First-principles data

[DFT (LDA)] La2Zr2O5Te2 (I4/mmm): orientationally averaged effective hole mass (harmonic average) = 0.481 m0
[rVV10] Sc₂Zn₆Zr (P6/mmm): density of states within about 0.2 eV of the Fermi energy = 0.779 states/eV per atom
[HSEsol] AgCa₃In₂ (P4/mmm): volume = 26.8 Å3/atom
[DFT-PBEsol] Cd₄HgSeTe₄ (I-4), -2.4% uniaxial strain along [110]: lowest optical phonon frequency at Γ (imaginary shown as negative) = 31.96 cm^-1
[DFT (r2SCAN)] L12-ordered Au₃Cu: lowest optical phonon frequency at Γ (imaginary shown as negative) = 79.80 cm^-1
[DFT-PBEsol] NbZn₃Zr₂ (P4/mmm): density of states within about 0.2 eV of the Fermi energy = 0.606 states/eV per atom, isotropically averaged Drude plasma energy = 3.946 eV, intraband plasma energy for polarisation parallel to the basal plane = 4.386 eV, direction-averaged ρλ = 13.01 10⁻¹⁶ Ω m², ρλ figure of merit for basal-plane transport = 10.79 10⁻¹⁶ Ω m²
[PET-OMat-S (machine-learned potential)] Ca₂Sn (Fm-3m), on the lattice of Ca2Ge: lowest optical phonon frequency at Γ (imaginary shown as negative) = 175.1 cm^-1
[hybrid DFT (HSE06)] AuBa (R-3m), on the lattice of BaIr (remark: doubtful): lowest optical phonon frequency at Γ (imaginary shown as negative) = 49.08 cm^-1
[EAM (force field)] MoNi3 (P63/mmc): lowest optical phonon frequency at Γ (imaginary shown as negative) = -91.02 cm^-1
[PET-MAD-S 1.6 (machine-learned potential)] TiAl2Si2 (P-3m1): GH = 28.29 GPa, Hill Young's modulus EH = 78.28 GPa, elastic stiffness coefficient c11 = 144.6 GPa, elastic stiffness coefficient c12 = 121.3 GPa, elastic stiffness coefficient c13 = 69.27 GPa, elastic stiffness coefficient c33 = 199.0 GPa
[rev-vdW-DF2] BaLiP (P-6m2): computed minimum direct energy gap = 0.621 eV
[WC] FeGe (Pm-3m): density of states within about 0.4 eV of the Fermi energy = 0.555 states/eV per atom
[hybrid DFT (HSE06)] BaCaAg2Te2F2 (P4mm): computed energy band gap = 2.20 eV
[DFT (r2SCAN)] Cl₂MnO₂Pb₂ (I4/mmm): density of states within about 0.2 eV of the Fermi energy = 0.085 states/eV per atom, spin polarisation in the vicinity of the Fermi level = 27.98 %, maximum site-projected spin moment = 4.171 μB
[DFT (LDA)] B2 RhAl (Pm-3m): density of states within about 0.2 eV of the Fermi energy = 0.283 states/eV per atom, Fermi-surface average of vF = 5.542 10⁵ m/s
[HSE06+D3] InS₃Si (P-31m), +1% biaxial strain in the (0001) plane: lowest optical phonon frequency at Γ (imaginary shown as negative) = 53.72 cm^-1
[DFT-PBEsol] PdZnZr₄ (P4/mmm): lowest optical phonon frequency at Γ (imaginary shown as negative) = 87.24 cm^-1
[PET-OMat-S (machine-learned potential)] CaPtTe (I4₁md): elastic stiffness coefficient c44 = 7.43 GPa, Voigt-Reuss-Hill Poisson ratio ν_VRH = 0.400, longitudinal sound velocity vl (polycrystalline) = 3.211 km s⁻¹, transverse sound velocity vt of the polycrystalline aggregate = 1.310 km s⁻¹, Debye temperature from elastic constants = 150.1 K
[HSEsol] CGe₂Sn (R3m), at 6 GPa: density of states within about 0.2 eV of the Fermi energy = 0.015 states/eV per atom
[RPA@r2SCAN] NiRuScSn (F-43m): enthalpy of formation = -0.53 eV atom⁻¹
[hybrid DFT (HSE06)] Al₃MoRh₂ (P4/mmm): volume = 13.7 Å3/atom
[DFT (r2SCAN)] CNNb₂Ti₆ (Fm-3m): volume = 14.7 Å3/atom
[DFT-PBEsol] ordered Ta₀.₅Nb₀.₅ (Cmme): bulk modulus K = 196 GPa
[DFT-PBEsol] BaSr3Cd2Sb4 (Cm): longitudinal sound velocity vl (polycrystalline) = 3.300 km s⁻¹, transverse sound velocity vt of the polycrystalline aggregate = 1.847 km s⁻¹, Debye temperature from elastic constants = 189.1 K